DFT results

Formula	Symmetry	System	Method	Result
perovskite Mn2CrSbO6	-	-	r2SCAN+U	crystallographic density Dx 5.92 g/cm³; energy above the convex hull of competing phases 31 meV per atom
LiTeO2Br	P2_1/m	-	DFT (r2SCAN)	crystallographic density Dx 4.68 g/cm³; energy above the convex hull of competing phases -7 meV per atom; cohesive energy 3.52 eV atom⁻¹
MgGa2Se2S2	R-3m	-	r2SCAN+rVV10	crystallographic density Dx 4.07 g/cm³; energy above the convex hull of competing phases -12 meV per atom; cohesive energy 3.82 eV atom⁻¹
InSnAs	Imm2	-	r2SCAN+rVV10	crystallographic density Dx 5.61 g/cm³; energy above the convex hull of competing phases 63 meV per atom; cohesive energy 3.24 eV atom⁻¹; N(EF) 0.00 per eV per atom
CsGa2	P2_1/m	-	r2SCAN+rVV10	crystallographic density Dx 4.96 g/cm³; energy above the convex hull of competing phases 103 meV per atom; cohesive energy 2.42 eV atom⁻¹; N(EF) 0.33 per eV per atom
diphosphorus trisulfide	C2/m	-	r2SCAN+rVV10	crystallographic density Dx 2.60 g/cm³; energy above the convex hull of competing phases 179 meV per atom; cohesive energy 3.29 eV atom⁻¹
La2InSi2	Pbam	-	DFT (r2SCAN)	crystallographic density Dx 5.82 g/cm³; energy above the convex hull of competing phases -20 meV per atom; cohesive energy 4.69 eV atom⁻¹; N(EF) 0.36 per eV per atom
In2Ga4O9	P-1	-	DFT (r2SCAN)	crystallographic density Dx 6.17 g/cm³; energy above the convex hull of competing phases 15 meV per atom; cohesive energy 4.78 eV atom⁻¹
La3PbBiBr2	P3m1	non-spin-polarized	r2SCAN+rVV10	crystallographic density Dx 6.09 g/cm³; cohesive energy 4.50 eV atom⁻¹
V2InC	P6_3/mmc	-	DFT (r2SCAN)	crystallographic density Dx 7.17 g/cm³; energy above the convex hull of competing phases -4 meV per atom; cohesive energy 5.28 eV atom⁻¹; N(EF) 0.60 per eV per atom
Ca3Si4	P6_3/m	-	DFT (r2SCAN)	crystallographic density Dx 2.47 g/cm³; energy above the convex hull of competing phases -1 meV per atom; cohesive energy 4.09 eV atom⁻¹
Dy2Ni2Al	Immm	-	DFT (r2SCAN)	crystallographic density Dx 8.48 g/cm³; energy above the convex hull of competing phases -9 meV per atom; N(EF) 0.56 per eV per atom
Ca2P2S6	P2_1/c	-	DFT (r2SCAN)	crystallographic density Dx 2.50 g/cm³; energy above the convex hull of competing phases -126 meV per atom; cohesive energy 4.11 eV atom⁻¹
ThCr2Si2-type KNi2Se2	I4/mmm	-	DFT (r2SCAN)	crystallographic density Dx 5.17 g/cm³; energy above the convex hull of competing phases 40 meV per atom; cohesive energy 3.67 eV atom⁻¹; N(EF) 0.55 per eV per atom
Si7C	P-43m	-	DFT (r2SCAN)	crystallographic density Dx 2.50 g/cm³; energy above the convex hull of competing phases 261 meV per atom; cohesive energy 4.85 eV atom⁻¹; N(EF) 0.02 per eV per atom
Pt2HfSi	Pnma	-	DFT (r2SCAN)	crystallographic density Dx 15.53 g/cm³; energy above the convex hull of competing phases 28 meV per atom; cohesive energy 6.69 eV atom⁻¹; N(EF) 0.28 per eV per atom